DFT results

Compound & Method & Remark & ΔE$_r$ (each adsorbed species calculated separately) [eV] \\
\hline
the reaction CHCHCHCHCH* + O* → CHCHCHCHC* + OH* on Ru(0001) & r2SCAN+rVV10//rev-vdW-DF2 & not checked against measurements & 0.29 \\